| Crystal | Space group | System | Functional | Remark | Result |
|---|---|---|---|---|---|
| W3Se2Te4 | P-6m2 | phosphorus at the tellurium position (PTe) (site 1 of 2), 1-in-16 replacement | HSE06 | doubtful | total magnetization of the cell 0.500 Bohr magnetons; largest local magnetic moment (spin contribution) 0.098 Bohr magnetons |
| O2I | P21/c | neutral iodine vacancy defect (VI) (4-fold site), 24-atom simulation cell | HSE06+D3(BJ) | doubtful | calculated largest energy gap near the Fermi level 1.778 eV |
| cubic antiperovskite Ca3GeO | - | copper at the calcium position (CuCa), 1-in-21 replacement | r2SCAN+rVV10 | - | calculated HOMO-LUMO energy gap ΔE_HL 0.000 eV |
| Pt4Pd5Ge4 | I4/m | (101) surface plane, thickness t = 11.1 Å | r2SCAN+SOC | doubtful: it includes the strain energy of another functional's geometry | surface formation energy 1.27 J m-2 |
| YSc3Zn8 | P3m1 | neutral zinc on the scandium site (ZnSc) (next to 3 Sc, 1 Y and 12 Zn), 36-atom simulation cell | PBEsol | - | DOS within ~0.4 eV of E_F 0.711 states/eV per atom |
| RbAgO2 | Cmcm | (100) surface plane, thickness t = 4.6 Å | HSE06 | - | calculated band gap 2.88 eV |
| Bi3InS6 | Cmc21 | neutral bismuth vacancy defect (VBi) (site 1 of 2), 40-atom simulation cell | HSE06 | - | calculated largest energy gap near the Fermi level 1.281 eV; calculated HOMO-LUMO energy gap ΔE_HL 0.000 eV |
| Ti2CrCo | P4/mmm | neutral titanium on the cobalt site (TiCo), 32-atom simulation cell | BEEF-vdW | - | DOS within ~0.4 eV of E_F 1.054 states/eV per atom |
| YCuSi | P4/nmm | neutral yttrium vacancy defect (VY), 24-atom cell, chemical potentials of the pure elements | r2SCAN+SOC | - | formation enthalpy 3.82 eV |
| La3Pt2Ge4 | C2/m | Lu substituting for La (site 2 of 2), 16.7% Lu | MVS | - | DOS within ~0.4 eV of E_F 0.429 states/eV per atom |
| Co2Ge3O8 | C2/m | (100) surface plane, thickness t = 4.8 Å | r2SCAN | - | E_vac − E_CBM 3.60 eV |
| In5GaN5Sb | P3m1 | neutral nitrogen vacancy defect (VN) (site 2 of 5), 36-atom simulation cell | WC | - | DOS within ~0.4 eV of E_F 0.169 states/eV per atom |
| L12 TaCo3 | Pm-3m | (311) surface plane, thickness t = 6.5 Å | optB88-vdW | - | total magnetic moment per atom 0.59 μB per atom |
| AgZn4 | I4/mmm | - | r2SCAN+D3(BJ)-ATM | doubtful | DOS within ~0.4 eV of E_F 0.243 states/eV per atom |
| Fe2HfSi2 | Pbcm | (010) surface plane, thickness t = 10.4 Å | PBEsol | doubtful | DOS within ~0.2 eV of E_F 0.613 states/eV per atom; spin polarisation near the Fermi level -7.95 %; largest local magnetic moment (spin contribution) 1.304 Bohr magnetons |
| Li2VGeO5 | P4/nmm | magnesium at the lithium position (Mg_Li), dopant: Mg, 25% | HISS | doubtful | calculated largest energy gap near the Fermi level 3.343 eV |
| TaNi | P4/nmm | - | WC | - | DOS within ~0.2 eV of E_F 0.546 states/eV per atom; mean Fermi speed 4.322 10⁵ m/s |
| Sr2Cu4AsSb3 | P-4m2 | neutral copper vacancy defect (VCu) (site 2 of 3), 30-atom simulation cell | PBEsol | - | DOS within ~0.4 eV of E_F 0.328 states/eV per atom |
| IrSn2 | Fm-3m | chromium at the tin position (CrSn), 1-in-16 replacement | PBEsol+DMFT | - | long-time d-shell moment in the paramagnet (maximum over sites) 3.842 Bohr magnetons; largest instantaneous d-shell magnetic moment 4.031 Bohr magnetons |
| Cd4SnS4Se | R3m | (11-20) surface, 3.9 Å film | PET-OMat-S (machine-learned potential) | - | surface formation energy 0.12 J m-2 |
| fergusonite YNbO4 | C2/c | Re substituting for Y, 1 in 8 | HSE06 | - | ΔE_sub 10.14 eV |
| eta-AuSn4 | Ccce | (001) surface plane, thickness t = 9.8 Å | r2SCAN | - | workfunction 4.44 eV |
| ZrSHCl | R3m | two-dimensional (2D) nanosheet, 2 layers thick | PBEsol | doubtful | E_vac − E_CBM 5.87 eV |
| MgPt2AlGa | Fmm2 | - | PBEsol | - | atomic volume 16.5 A^3/atom |
| CaPt2GaSi | P4/nmm | - | PET-MAD-S 1.6 (machine-learned potential) | - | G_H 18.88 GPa; modulus of elasticity (Hill average) 53.48 GPa; elastic stiffness c11 141.7 GPa; elastic stiffness c12 63.53 GPa; elastic stiffness c13 105.6 GPa; elastic stiffness c33 151.6 GPa |
| V6GeSb | Pm-3 | phosphorus at the antimony position (P_Sb), 1-in-4 replacement | LDA | doubtful: it includes the strain energy of another functional's geometry | ΔE_sub -1.97 eV |
| PbSnSSe | R3m | neutral S interstitial, 32-atom cell, from the pure elements | PBEsol | - | formation enthalpy 1.52 eV |
| Sc6Zn5Si | Cmmm | neutral Sc-on-Zn antisite (site 2 of 3), 36-atom cell | HSE06 | - | DOS within ~0.4 eV of E_F 0.556 states/eV per atom |
| Mg3WO6 | P21/c | (001) surface plane, thickness t = 11.3 Å | N12-SX | - | calculated band gap 4.79 eV |
| TiTa8 | I4/mmm | (110) surface plane, thickness t = 13.9 Å | HSE06 | - | calculated band gap 0.00 eV |
| ZrTi2SnS8 | P2/m | neutral tin on the titanium site (SnTi) (site 2 of 2), 24-atom cell, chemical potentials of the pure elements | SCAN+rVV10 | doubtful: it includes the strain energy of another functional's geometry | formation enthalpy 3.57 eV |
| La2Te5 | Cmcm | neutral Te vacancy (site 2 of 5), 28-atom cell | r2SCAN+SOC | - | DOS within ~0.4 eV of E_F 0.287 states/eV per atom |